We ran BEEF-vdW on rev-vdW-DF2 geometries on an ordered monolayer of the phosphonic acid C7H9O3P (R-PO(OH)2 → RPO3H* + H*, R = benzyl, H* on a surface anion) on bare SnO$_2$(110) in the rutile structure (remark: not checked against measurements; sensitive to the slab's thickness; a small difference, which magnifies errors; at one density or more, not every molecule is bonded to the surface; at one density or more, a proton has passed between the heads, so the equation gives their average form) and found that its grafting energy per additional molecule between grafting densities of 3.11 and 4.66 nm⁻² (negative = favourable) is -0.8 eV.
We ran optB88-vdW on rev-vdW-DF2 geometries on an ordered monolayer of the carboxylic acid C7HF5O2 (R-COOH → RCOO* + H*, R = pentafluorophenyl, H* on a surface anion) on bare rutile TiO2(110) (remark: not checked against measurements; sensitive to the slab's thickness; a small difference, which magnifies errors) and found that its grafting energy per additional molecule between grafting densities of 2.09 and 2.61 nm⁻² (negative = favourable) is -2.1 eV and its grafting energy per additional molecule between grafting densities of 2.61 and 3.49 nm⁻² (negative = favourable) is -2.2 eV.
When an ordered monolayer of the phosphonic acid C4H11O3P (R-PO(OH)2 → RPO3* + H2, R = butyl) on bare Al(111) substrate is calculated with BEEF-vdW on rev-vdW-DF2 geometries (remark: not checked against measurements; a thicker slab binds a little more weakly; a small difference, which magnifies errors; at one density or more, the molecules pull a cation off the surface, and may etch it), the grafting energy per additional molecule between grafting densities of 4.15 and 4.84 nm⁻² (negative = favourable) is -8.0 eV.